Calculated properties

[DFT-PBEsol] Be3O3SeZn in Pm, [100] axis strained uniaxially by +1.5% (remark: doubtful: the gap is so narrow that the bands may be inverted): electron band mass = 0.36 m_0